ferroelectric orthorhombic HfO2, zirconium atom occupying a hafnium lattice site paired with a titanium atom occupying a hafnium lattice site, charge +1, spin 1/2, about C1 symmetry, nucleus: Ti with 7 O at 1.88 to 2.27 Å, part of the defect, 2.15 Å from the atom with the most spin | DD-PBE0 on HSE06 geometries (remark: transition-metal guests' couplings missed their lab check; a lower, rearranged state exists; the electron may be partly the host's own; the orbital term is left out, and may be large) | axial ⁴⁷Ti hyperfine coupling b (A∥ = a + 2b): -0.23 MHz
GaN, layered hexagonal, buckling suppressed by constraint, Gd dopant on 33.3% of cation sites, clamped to the wurtzite phase's (0001) plane at +1% biaxial strain, one quasi-random Ga32Gd16N48 cell | r²SCAN+rVV10 (remark: not checked against measurements) | lattice constant a: 3.438 Å | lattice constant c: 5.197 Å